{"compound": "PdCu3", "space_group": "I4/mmm, #139", "method": "DFT-r2SCAN", "ħω_p [eV]": 7.21, "RMS Fermi velocity [×10⁵ m/s]": 8.99, "product of resistivity and mean free path [×10⁻¹⁶ Ω m²]": 8.77, "min. plasma freq. [eV]": 7.00, "ω_p,max [eV]": 7.61, "best-axis ρλ [×10⁻¹⁶ Ω m²]": 7.81}